Formula & Case & Theory & Remark & Result \\
\hline
native copper oxide modeled as Cu2O(100) with 5.6 bridging OH nm⁻² & (1-ethyl-1,4-cyclohexadiene)(ethylbenzene)ruthenium adsorbed, supercell area of 1.43 nm² & HSE06-D3(BJ)//r2SCAN+rVV10 & not checked against measurements; crowded by its periodic images & adsorption energy for molecular (undissociated) adsorption, negative if favourable -1.35 eV \\
cyclo[C(C)CCHCHCH]* on Rh(111) & - & RPBE//rev-vdW-DF2 & the same calculation in rev-vdW-DF2 missed its lab check & formation energy (reference species: CH4(g), H2(g)) 8.72 eV \\
gas-phase dissociative electron attachment e⁻ + InMe(SiH3) → InMe + SiH3⁻ & - & ωB97M-V//ωB97X-D3(BJ) & not checked against measurements & thermochemical onset at 0 K -0.32 eV \\
In-Ga-Zn oxide (amorphous, 2:1:1 metal atomic ratio) & Zn atom (neighbours O at 1.88, 1.89 and 1.90 Å; nearest metal Ga at 2.91 Å; 2.22 Å from the defect) at an O vacancy (charge +2; the missing O was bonded to 2 In and 2 Zn; nearest metals Zn at 2.2 Å, Zn at 2.4 Å, In at 2.5 Å, In at 2.7 Å and Ga at 2.9 Å) & DFT-r2SCAN & such values missed their lab check; a learned potential made the glass; includes a lasting rearrangement of the glass & ⁶⁷Zn C_Q 60.6 MHz; quadrupolar asymmetry 0.11 \\
α-cristobalite SiO2(101) with 4.9 Q³ silanols/nm² & Si atom (in a molecule with no bond to the surface; bonded to 3 O and C) of intact adsorbed (3-aminopropyl)triethoxysilane, areal coverage of 0.61 per square nanometer & HSE06 ΔSCF on r2SCAN+rVV10 geometries & its lab check passed, but had no case like this & binding energy Eb of the silicon 2p3/2 level with respect to the vacuum level of the surface without adsorbates (calibrated to one measured line) 107.26 eV; Si 2p3/2 binding energy shift relative to the substrate peak -1.43 eV \\
ZrF4 (β polymorph), (-111) surface & reaction Zr(Me2amd)* + 3 F* → Zr vacancy + ZrF3(Me2amd)(g) (Me2amd = N,N'-dimethylacetamidinate) at a top Zr atom (originally bonded to 6 F), cell area 1.80 nm² & r2SCAN+rVV10 & not checked against measurements & E_des of the etch product 3.23 eV \\
low-density amorphous structure of InGaZnO4 at 5.24 grams per cubic centimetre & Ga atom (bonded to 4 O; 3.48 Å from the defect) at interstitial H (charge +1; as a hydroxyl; nearest metals Zn at 2.4 Å, Zn at 2.5 Å, In at 2.7 Å, Ga at 3.5 Å and In at 3.6 Å) & DFT-r2SCAN & not checked against measurements; a learned potential made the glass; without the cell's charged background, about 0.2 eV higher per unit of positive charge; with the core hole its sign may differ & initial-state Ga 1s core-level shift (CLS) from the mean Ga binding energy in the defect-free film 0.15 eV; initial-state Ga 1s core-level binding energy shift relative to the same atom in the defect-free structure 0.09 eV \\
amorphous Al2O3 with 7.2 OH per 100 Å² of surface & full inhibitor layer of 1,3-diisopropylimidazol-2-ylidene (bound by IiPr → IiPr*), 1.11 nm² supercell, coverage of 0.9 molecules/nm² & r2SCAN+rVV10 & one more molecule would fit; one patch of a glass that a learned potential made; the slab has a lower form & projected vdW area of the molecules per unit surface area, overlaps counted once 0.46; widest opening diameter 5.3 Å; mean thickness of the molecular layer, from the surface to each molecule's top atom 4.1 Å \\